VMo3 (010) (Cmmm, #65), 4.4 Å thick layer by PBEsol -> work function 4.58 eV
Cu12Sn2SiGe (Fmm2, #42) by PBE -> formation energy 0.00 eV per atom
Ga3AlN4 (Pmc2_1, #26) by PBE -> volume 11.5 Å³ per atom
WMoO6 (Amm2, #38), 2D sheet, 1L nanosheet by rev-vdW-DF2 -> cleavage energy 0.29 J/m²
θ-Al2O3 (C2/m), (100) surface, 11.6 Å film by HSE06+D3(BJ) -> calculated smallest direct gap 6.107 eV; vs expt.: bulk Al2O3 (α, R-3c): band gap = 8.8 eV (direct)
sodium bismuth sulfide (11-20) (R-3m, #166), 4.0 Å thick layer by LDA -> surface energy 0.44 J/m²
FeNi6 (100) (C2/m, #12), 4.1 Å thick layer by PBE -> surface energy 2.17 J/m²
A15 Nb3Ga (Pm-3n), Si substituting for Ga, 1 in 8 by PBE -> substitution energy -0.71 eV
Sn2SiGeO8 (Immm, #71) by r²SCAN+rVV10 (remark: doubtful: it includes the strain energy of another functional's geometry) -> energy of mixing from SnGeO4 and SnSiO4 in the Cmmm structure 3.870 meV/atom
zinc blende cadmium(II) sulfide (F-43m, #216) by PBE+D4 -> Poisson's ratio (Hill average) 0.373, longitudinal speed of sound in a polycrystal 4.104 km/s, transverse speed of sound in a polycrystal 1.849 km/s, elastic Debye temperature 210.7 K; vs expt.: CdS (P63mc): Poisson's ratio = 0.38, transverse speed of sound = 1.8 km/s (300 K); CdS (hexagonal, P63mc): Debye temperature = 215 K; CdS (wurtzite, P63mc): longitudinal speed of sound = 4.24 km/s
KCu4Se3 (P4/mmm), Ba substituting for K, 1 in 4 by optB88-vdW -> density of states within about 0.4 eV of the Fermi level 0.381 states/eV per atom
ScInN2, (110) film, about 9 Å thick ({100} on the underlying cubic axes), with Ga for the outermost Sc by PBE -> density of states within about 0.2 eV of the Fermi level 0.066 states/eV per atom
NaHFCl (R3m), (11-20) surface, 6.1 Å film by PW91 (remark: doubtful: it includes the strain energy of another functional's geometry) -> surface energy 0.16 J/m²
Li2ClI (11-20) (R-3m, #166), 10.0 Å thick layer by RPBE -> surface energy 0.16 J/m²
platinum digermanide, (010) surface slab, thickness ~12 Å, Al replacing the outermost Ge atoms by PBEsol -> work function 4.00 eV
AlGaMgO4 (R3m, #160) by PET-OMAD-S (machine-learned potential) -> volume 10.4 Å³ per atom
Ti2TaNbRu4 (P4/mmm) by PBEsol (remark: doubtful) -> density of states within about 0.4 eV of the Fermi level 0.803 states/eV per atom
WMoS4 (R3m, #160), As dopant on a S site (As_S) (site 3 of 4), doped at 1 in 16, biaxially strained by +1% in the (0001) plane by PET-MAD-S 1.6+D3(BJ) (machine-learned potential) -> substitution energy 1.71 eV
ZnHgSeTe (11-20) (R3m, #160), 6.4 Å thick layer by PBEsol -> electron affinity 4.07 eV
S phase (MgCuAl2), (001) facet, 3.5 Å thick layer by PBE -> work function 4.07 eV
RhCo (P-6m2) by PET-OMat-S (machine-learned potential) -> bulk modulus 140 GPa
KO3Br (11-20) (R3m, #160), 14.8 Å thick layer by HSE06 -> electron affinity 1.95 eV
AuInAsCl (100) (Pmn2_1, #31), 8.1 Å thick layer by PBE -> mean distance to the nearest neighbour 2.524 Å, distance between the film's outermost nuclei 8.283 Å, shortest distance between two atoms 2.438 Å
TaWMo2P4 (Amm2), neutral W-on-Mo antisite (site 1 of 2), 24-atom cell by PBEsol -> mean outward shift of the defect site's first shell of neighbours 0.003 Å, largest shift of a host atom 0.005 Å